Te substituting for Cl (site 4 of 4) in Li3CuCl4 in R3m (1 in 16) was studied in PBEsol+U, where its net μ$_{spin}$ per cell equals 1.001 μ_B and its maximum local spin moment equals 0.365 μ_B.
A Br atom occupying a S lattice site (site 2 of 6) in a sheet of MoS$_{6}$Te$_{4}$W$_{4}$ (substituted fraction x = 1/18) was studied in DFT (r2SCAN) (remark: doubtful: the run may have ended in a false, metastable or unconverged electronic or spin state), where its net μ$_{spin}$ per cell equals 0.000 μ_B and its maximum local spin moment equals 0.000 μ_B.
A neutral Cu-on-Se antisite (site 1 of 3) in Ba2ThCu2Se5 in C2/m (30-atom cell) was studied in DFT (r2SCAN) (remark: doubtful), where its net μ$_{spin}$ per cell equals 0.500 μ_B and its maximum local spin moment equals 0.032 μ_B.
A neutral Fe vacancy (site 2 of 2) in LaFe2Si in R3m (32-atom cell) was studied in r2SCAN+rVV10 (remark: doubtful), where its net μ$_{spin}$ per cell equals 28.39 μ_B.
Within r2SCAN+D4, a neutral Cu vacancy in CuAsO4 in C2/c (36-atom cell) is found to have a net μ$_{spin}$ per cell of 3 μ_B and a maximum local spin moment of 0.633 μ_B.
Within optB88-vdW, neutral Sb on the Ga site (site 2 of 6) in As$_{4}$Ga$_{6}$InSb$_{3}$ in P1 (28-atom supercell) is found to have a net μ$_{spin}$ per cell of 0.094 μ_B and a maximum local spin moment of 0.012 μ_B.
Ga substituting for Si in In2Si2O7 in C2/m (1 in 8) was studied in WC, where its net μ$_{spin}$ per cell equals 1 μ_B and its maximum local spin moment equals 0.260 μ_B.
Within r2SCAN+D3(BJ), the neutral Bi vacancy (5-fold site) in a sheet of Bi$_{2}$Te$_{3}$ (30-atom supercell) is found to have a net μ$_{spin}$ per cell of 1 μ_B and a maximum local spin moment of 0.314 μ_B.
Within HISS, Mn substituting for Cu in Sr2IrCuO6 in I4/m (1 in 5) (remark: not the ground state) is found to have a net μ$_{spin}$ per cell of 22 μ_B and a maximum local spin moment of 3.449 μ_B.
A vanadium atom occupying a Ge lattice site in orthorhombic CaGeO$_{3}$ perovskite (substituted fraction x = 1/8) was studied in r2SCAN-L, where its net μ$_{spin}$ per cell equals 1 μ_B and its maximum local spin moment equals 0.921 μ_B.
A Gd atom occupying a Sr lattice site (4-fold site) in HfO$_{3}$Sr in Cmcm (substituted fraction x = 1/8) was studied in DSH (remark: doubtful), where its net μ$_{spin}$ per cell equals 7 μ_B and its maximum local spin moment equals 6.993 μ_B.
The neutral Cd vacancy (site 5 of 5) in Cd$_{5}$Mg$_{2}$STe$_{6}$ in Cm (28-atom supercell) was studied in DFT (r2SCAN) (remark: doubtful: the moment doesn't fit the electron count, so bands are partly filled on this k-mesh), where its net μ$_{spin}$ per cell equals 1.333 μ_B and its maximum local spin moment equals 0.263 μ_B.